Calculated properties

* TiN (Fm3̄m), suspended (111)-oriented film, 0.37 nm in thickness,, conduction along [101̄] at 300 K, 3 layers of atoms, each face ending in titanium: PBEsol on rescaled r2SCAN geometries (remark: not checked against measurements) ballistic Landauer conductance per unit width at μ − E_F = -0.2 eV 5.01 G₀/nm, ballistic Landauer conductance per unit width at μ − E_F = -0.1 eV 4.91 G₀/nm, ballistic Landauer conductance per unit width at μ − E_F = +0.1 eV 4.96 G₀/nm, ballistic Landauer conductance per unit width at μ − E_F = +0.2 eV 5.02 G₀/nm
* reduced-density amorphous InGaZnO₄ (ρ = 5.24 g cm⁻³), O atom (bonded to 2 In and 1 Zn at 1.89 to 2.09 Å), melt-quench model no. 3, without defects: LAK on r2SCAN geometries (remark: such values missed their lab check; a learned potential made the glass; the sign means little, as η is near 1) NQCC C_Q for ¹⁷O -2.95 MHz
* methylated amorphous SiO₂ with 2.8 × 10¹⁴ Si-CH₃/cm² and 1.4 × 10¹⁴ OH/cm² (SiOCH model), reaction C3H9OSi* + H* → C3H10OSi at a full inhibitor layer of (diethylamino)trimethylsilane (bound by SiMe3(NEt2) + H* → SiC3H9* + C4H11N; 0.7 per nm²), slab cell with a surface area of 1.45 nm²: HSE06-D3(BJ)//r2SCAN+rVV10 (remark: r2SCAN+rVV10 missed its lab check on layers' densities and losses; from a constrained structure, not a true saddle; one patch of a glass that a learned potential made; the products lie above the transition state; the saddle may be that of another motion; the slab may have a lower form) activation energy 5.83 eV
* Ru(Me-amd)2 adsorbed on Ru(0001), Me-amd: N,N'-dimethylacetamidinate: rev-vdW-DF2 (remark: this method missed its lab check) energy of formation from Ru(s), CH₄(g), NH₃(g) and H₂(g) 6.48 eV
* a free-standing (011) film of 8 cation layers cut from polar orthorhombic (Pca21) HfO2, polar axis c, with 1 × (O added as a peroxide) on each face per 37 Å² cell: LDA on r2SCAN+rVV10 geometries (remark: not checked against measurements; includes the effect of the field from its faces' net charge; it may have no barrier to the lower form; rough, as the bare film leaves this phase; only metastable) E_ads per O bound as peroxide (vs. bare film + O₂, negative if favorable) 0.530 eV
* diamond cubic Si, carbon on a lattice site neighboring zinc on a lattice site, charge 0, spin 1, about C3v symmetry, nucleus: Si with 4 Si at 2.35 to 2.37 Å, 2.35 Å from the atom with the most spin, mean of 3 alike: DD-PBE0 on HSE06 geometries local spin population from Voronoi analysis 0.010 electrons
* bare m-WO₃(001) with adsorbed HfBr₄, associative (non-dissociative) adsorption at 0.92 nm⁻²: ωB97M-V//r2SCAN+rVV10 (remark: not checked against measurements) energy of adsorption, negative when adsorption is favorable -1.64 eV
* cyclo[C(CH₂CH₃)(SiI)CHCHCHCH](a) → cyclo[C(CH₂CH₃)(Si)CHCHCHCH](a) + I(a) step on a NiSi₂(111) slab with Si termination: RPBE//rev-vdW-DF2 intrinsic activation energy of the surface step, from the adsorbed reactant 0.15 eV